Calculated properties

Crystal  Symmetry  Functional  Result
Sr2Ca2CuCo3O12  Pm  r²SCAN+U  3d-projected electron count per Cu site in the occupied bands 9.0; barycentre of the filled part of the Cu 3d band referenced to the Fermi energy -3.29 eV; 3d-projected electron count per Co site in the occupied bands 6.8; barycentre of the filled part of the Co 3d band referenced to the Fermi energy -4.86 eV; 2p-projected electron count per O site in the occupied bands 5.0; barycentre of the filled part of the O 2p band referenced to the Fermi energy -2.43 eV
KPbScBr6  P-31c  r²SCAN+rVV10  3p-projected electron count per K site in the occupied bands 6.0; occupied K 3p band center relative to the valence band maximum -12.09 eV; 6s-projected electron count per Pb site in the occupied bands 2.0; occupied Pb 6s band center relative to the valence band maximum -6.12 eV; 6p-projected electron count per Pb site in the occupied bands 1.3; 3d-projected electron count per Sc site in the occupied bands 1.5
RaH2SiP4O14  P-1  r²SCAN  1s-projected electron count per H site in the occupied bands 0.4; occupied H 1s band center relative to the valence band maximum -7.53 eV; 3p-projected electron count per Si site in the occupied bands 1.0; occupied Si 3p band center relative to the valence band maximum -6.92 eV; 3p-projected electron count per P site in the occupied bands 1.1; occupied P 3p band center relative to the valence band maximum -5.46 eV
NaCaAcBr6  P-31c  r²SCAN+rVV10  6d-projected electron count per Ac site in the occupied bands 1.6; 5f-projected electron count per Ac site in the occupied bands 0.4; occupied Ac 5f band center relative to the valence band maximum -0.97 eV; 4p-projected electron count per Br site in the occupied bands 5.5; occupied Br 4p band center relative to the valence band maximum -1.15 eV
La6Pd2N  P21/c  r²SCAN  5d-projected electron count per La site in the occupied bands 2.0; barycentre of the filled part of the La 5d band referenced to the Fermi energy -1.52 eV; 4f-projected electron count per La site in the occupied bands 0.1; barycentre of the filled part of the La 4f band referenced to the Fermi energy -1.83 eV; 4d-projected electron count per Pd site in the occupied bands 9.2; barycentre of the filled part of the Pd 4d band referenced to the Fermi energy -3.48 eV
KLaSiS4  P2_1  r²SCAN+rVV10  3p-projected electron count per S site in the occupied bands 4.8; occupied S 3p band center relative to the valence band maximum -1.81 eV
Sc2W4Zn3C3  C2/c  r²SCAN  2p-projected electron count per C site in the occupied bands 3.3; barycentre of the filled part of the C 2p band referenced to the Fermi energy -5.31 eV
Ca3Pa2PuP6  C2/m  r²SCAN  6d-projected electron count per Pa site in the occupied bands 3.0; 5f-projected electron count per Pa site in the occupied bands 1.6; barycentre of the filled part of the Pa 5f band referenced to the Fermi energy -1.85 eV; 6d-projected electron count per Pu site in the occupied bands 2.3; 5f-projected electron count per Pu site in the occupied bands 5.3; barycentre of the filled part of the Pu 5f band referenced to the Fermi energy -1.23 eV
CaMnCoSi2  I-4m2  r²SCAN  3d-projected electron count per Mn site in the occupied bands 5.8; barycentre of the filled part of the Mn 3d band referenced to the Fermi energy -2.82 eV; 3d-projected electron count per Co site in the occupied bands 8.0; barycentre of the filled part of the Co 3d band referenced to the Fermi energy -1.88 eV; 3p-projected electron count per Si site in the occupied bands 3.4; barycentre of the filled part of the Si 3p band referenced to the Fermi energy -3.19 eV
ScNi5Al2  I4/mmm  r²SCAN  3d-projected electron count per Sc site in the occupied bands 2.0; barycentre of the filled part of the Sc 3d band referenced to the Fermi energy -2.46 eV; 3d-projected electron count per Ni site in the occupied bands 8.9; barycentre of the filled part of the Ni 3d band referenced to the Fermi energy -2.02 eV; 3p-projected electron count per Al site in the occupied bands 2.5; barycentre of the filled part of the Al 3p band referenced to the Fermi energy -4.45 eV
PdAu6Sn  P-6m2  r²SCAN  4d-projected electron count per Pd site in the occupied bands 9.5; barycentre of the filled part of the Pd 4d band referenced to the Fermi energy -2.05 eV; 5d-projected electron count per Au site in the occupied bands 9.7; barycentre of the filled part of the Au 5d band referenced to the Fermi energy -4.42 eV; 5s-projected electron count per Sn site in the occupied bands 1.7; barycentre of the filled part of the Sn 5s band referenced to the Fermi energy -7.37 eV
TiMo2GaC2  P6_3/mmc  r²SCAN  3d-projected electron count per Ti site in the occupied bands 2.8; barycentre of the filled part of the Ti 3d band referenced to the Fermi energy -3.86 eV; 4d-projected electron count per Mo site in the occupied bands 5.1; barycentre of the filled part of the Mo 4d band referenced to the Fermi energy -3.42 eV; 4s-projected electron count per Ga site in the occupied bands 1.1; barycentre of the filled part of the Ga 4s band referenced to the Fermi energy -6.99 eV